formula & space group & theory & Re(ε) at 633 nm & imaginary permittivity ε″ at 633 nm \\
\hline
YTaSn & P4/nmm & r²SCAN & 4.4 & 19 \\